According to r2SCAN with HSE06's shift, a-HZO (Hf:Zr = 81:19) (remark: a learned potential made the glass) has a calculated optical band gap (Tauc) of 5.31 eV and a RI at 633 nm of 2.110.

At the r2SCAN with HSE06's shift level, a-Se-Ge (5 at.% Ge, balance Se) (remark: a learned potential made the glass) shows a RI at 1550 nm of 2.599.